With DFT (r2SCAN), we obtain for LaSeF (space group P6_3/mmc, hexagonal) a shear elastic modulus of 45 GPa and a Young's modulus E of 115 GPa.
Calculations on Li6Zn3(BO3)4 (space group P-1, triclinic) with DFT (r2SCAN) yield a shear elastic modulus of 39 GPa and a Young's modulus E of 100 GPa.
Calculations on CaAgP (space group P63/mmc) with DFT (r2SCAN) yield a shear elastic modulus of 38 GPa and a Young's modulus E of 96 GPa.
With DFT (r2SCAN), we obtain for Zr3TiC4 (space group Cmmm, orthorhombic) a shear elastic modulus of 173 GPa and a Young's modulus E of 416 GPa.
With DFT (r2SCAN), we obtain for Li8Ta7WO24 (space group P1, triclinic) a shear elastic modulus of 74 GPa and a Young's modulus E of 172 GPa.
With r²SCAN+rVV10, we obtain for CaEuN2 (space group C2/m, monoclinic) a shear elastic modulus of 45 GPa and a Young's modulus E of 108 GPa.
Calculations on Sr5Tl3 (space group I4/mcm) with DFT (r2SCAN) yield a shear elastic modulus of 11 GPa and a Young's modulus E of 29 GPa.
Calculations on Y5NiS4 (space group I4/m, tetragonal) with DFT (r2SCAN) yield a shear elastic modulus of 49 GPa and a Young's modulus E of 123 GPa.
Calculations on HfTi3O8 (space group P-1) with r²SCAN+rVV10 yield a shear elastic modulus of 87 GPa and a Young's modulus E of 224 GPa.
Calculations on NiPtGe2 (space group P2_1/m, monoclinic) with DFT (r2SCAN) yield a shear elastic modulus of 65 GPa and a Young's modulus E of 172 GPa.
With DFT (r2SCAN), we obtain for Ga8O5(BO4)(BO3)3 (space group Cm, monoclinic) a shear elastic modulus of 70 GPa and a Young's modulus E of 182 GPa.
With DFT (r2SCAN), we obtain for Sc2AsS (space group R-3m, rhombohedral) a shear elastic modulus of 66 GPa and a Young's modulus E of 160 GPa.